Simulation summary

We ran r2SCAN meta-GGA on the C–H complex (C_Si–H_i) in silicon-I (charge +1, C3v symmetry, local vibrational mode: the 2nd highest of 4, a bend or wag of H across its bond to C, 2-fold degenerate) and found that its ¹²C→¹³C isotope shift of the harmonic frequency for the defect's C atom is -4.0 cm-1.

When In on Hf's site next to N on O's site in monoclinic HfO2 in P21/c (charge +4, at a 3-fold site of O, C1 symmetry, local vibrational mode: the highest of 3, mainly a stretch of O-N) is calculated with r2SCAN meta-GGA (remark: its lab check passed, but had no case like this; the structure may be metastable in r2SCAN), the change in harmonic vibrational frequency on ¹⁵N labelling of the ¹⁴N atom of the defect is -25.2 cm-1 and the harmonic wavenumber shift Δν for ¹⁸O-for-¹⁶O substitution at one oxygen atom 1.25 Å from the defect's nitrogen is -30.4 cm-1.